Calculations on C on O's site next to Ti on Zr's site in monoclinic ZrO2 (P21/c) (charge +1, spin 1/2, on the O site with 3 Zr at a mean 2.09 Å, about C1 symmetry, nucleus: Zr with 6 O at 2.04 to 2.28 Å and 1 C at 2.39 Å, 2.39 Å from the atom with the most spin) with PBEsol on HSE06 geometries (remark: not checked against measurements; this charge is never the stable one; the sign means little, as η is near 1) yield a C$_Q$(⁹¹Zr) of -25.3 MHz.

Calculations on the H–Al complex (H$_{\mathrm{i}}$–Al$_{\mathrm{Hf}}$) in HfZrO$_4$ (No. 7) (polar orthorhombic phase, Hf and Zr in alternate (001) planes, charge -1, spin 1/2, about C1 symmetry, nucleus: Zr with 7 O at 2.06 to 2.48 Å, with the most spin) with r2SCAN on HSE06 geometries (remark: not checked against measurements; this charge is never the stable one) yield a C$_Q$(⁹¹Zr) of 43.6 MHz.